Simulation summary

interstitial-mechanism diffusion of B along the Σ3 (111)/[1$\bar{1}$0] symmetric tilt grain boundary of RuAl (CsCl type) by RPBE (remark: not checked against measurements; some host atoms leave their sites in the lowest form) -> segregation energy of the defect from the RuAl lattice interior (negative = trapped at the boundary) -0.09 eV
diffusion of the Ru vacancy along the coincidence interface of RuAl(110) with Ti-terminated TiN(111), 13:21 supercell match, relative rotation 11.3°, with the strain (1.7% and -1.2%) applied to TiN by r2SCAN meta-GGA (remark: this method missed its lab check; an idealized interface) -> segregation energy of the defect from the RuAl lattice interior (negative = trapped at the boundary) -0.32 eV